## Ti4Ni15Cu (space group P4/mmm)
DFT (r2SCAN) results
Vzz at the Cu nucleus: 0.23 ×10²¹ V/m²
asymmetry parameter η of the Cu EFG tensor: 0.00
absolute value of eQV_zz/h at the copper nucleus: 1.20 MHz
highest NQR transition frequency for Cu: 0.600 MHz